First-principles data

r2SCAN predicts that Cr3 Nb4 Ru1 in Pmmm has an absorption cross section per particle volume (C_abs/V) for a small sphere immersed in water, 400 to 700 nm of 8.0 μm²/μm³ and an absorption cross section per particle volume (C_abs/V) for a small sphere immersed in water, 700 to 1350 nm of 4.1 μm²/μm³. r2SCAN gives Mg3 Pt2 Rh1 in P4/mmm a calculated bandgap of 0.0 eV.